{"formula": "non-crystalline SiO2 with 4.1 surface OH groups per square nanometer", "case": "reaction [C2F3O2]* + Mo(CO)6 → [C2F3O2]Mo(CO)5* + CO at a full inhibitor layer of CF3COOH (bound by CF3COOH + OH* → C2O2F3* + H2O; 3.4 per nm²), 1.45 nm² periodic slab, gas held at 10 Pa", "xc": "transition-state theory on HSE06-D3(BJ)//r²SCAN+rVV10", "remark": "not checked against measurements; an unconfirmed saddle; one patch of a glass that a learned potential made; the slab has a lower form; with estimated vibrations", "log10 of the site-normalised net rate (s⁻¹) at 150 °C, parallel reactions not considered": -12.0, "log10 of the site-normalised net rate (s⁻¹) at 250 °C, parallel reactions not considered": -9.7, "log10 of the site-normalised net rate (s⁻¹) at 350 °C, parallel reactions not considered": -8.1}